{"compound": "non-crystalline In-Ga oxide of metal composition In:Ga = 2:1", "system": "In atom (bonded to 5 O; 3.47 Å from the defect) at interstitial H (charge -1; as H on metal; nearest metals Ga at 1.6 Å, In at 2.3 Å, In at 2.9 Å, In at 3.5 Å and In at 3.6 Å)", "method": "HSE06 on r²SCAN geometries", "remark": "such values missed their lab check, which had only other elements; a learned potential made the glass; usually not the lowest form at this charge; includes a lasting rearrangement of the glass", "quadrupole coupling constant C_Q of ¹¹⁵In [MHz]": 201}
{"compound": "amorphous In-Ga-Zn-O (In:Ga:Zn = 3:2:1)", "system": "In atom (bonded to 5 O; 2.62 Å from the defect) at interstitial H (charge +1; as a hydroxyl; nearest metals In at 2.5 Å, In at 2.5 Å, In at 2.6 Å, In at 3.1 Å and Ga at 3.3 Å)", "method": "r²SCAN", "remark": "such values missed their lab check, which had only other elements; a learned potential made the glass", "quadrupole coupling constant C_Q of ¹¹⁵In [MHz]": 244, "asymmetry parameter of the nuclear quadrupole interaction": 0.81}
{"compound": "non-crystalline In-Zn oxide of metal composition In:Zn = 5:1", "system": "In atom (bonded to 6 O; 3.67 Å from the defect) at interstitial H (charge -1; as a hydroxyl; nearest metals Zn at 2.2 Å, In at 2.3 Å, In at 2.6 Å, In at 2.8 Å and In at 3.4 Å)", "method": "LAK on r²SCAN geometries", "remark": "such values missed their lab check, which had only other elements; a learned potential made the glass; it may ionize in a larger cell; metals trap two of the electrons, and in HSE06 such forms are almost never as stable as charge +1", "quadrupole coupling constant C_Q of ¹¹⁵In [MHz]": 151}
{"compound": "a-InGaZnO4 at a low density of 5.53 g/cm³", "system": "In atom (bonded to 5 O; 3.65 Å from the defect) at two interstitial H from a split H2 (charge 0; as one H on metal and a hydroxyl; the metals nearest to either H are Zn at 1.6 Å, Ga at 2.4 Å, Zn at 2.5 Å, Ga at 2.6 Å and Zn at 2.7 Å)", "method": "r²SCAN", "remark": "such values missed their lab check, which had only other elements; a learned potential made the glass", "quadrupole coupling constant C_Q of ¹¹⁵In [MHz]": 122, "asymmetry parameter of the nuclear quadrupole interaction": 0.46}
{"compound": "amorphous In-Zn oxide (In:Zn = 2:1)", "system": "In atom (bonded to 6 O; 3.71 Å from the defect) at an O vacancy (charge +2; the missing O was bonded to 3 In; nearest metals In at 2.3 Å, In at 2.7 Å, In at 2.8 Å, Zn at 2.9 Å and Zn at 3.0 Å)", "method": "r²SCAN", "remark": "such values missed their lab check, which had only other elements; a learned potential made the glass; includes a lasting rearrangement of the glass; the sign means little, as η is near 1", "quadrupole coupling constant C_Q of ¹¹⁵In [MHz]": -136, "asymmetry parameter of the nuclear quadrupole interaction": 0.92}